DFT results

- ordered Sn0.5Si0.125Ge0.375 (No. 156), (0001)-plane biaxial strain: +3%, cell clamped out of plane: DFT-PBE energy relative to the unstrained cell 17.88 meV/atom, mean in-plane stress, positive in tension 3.083 GPa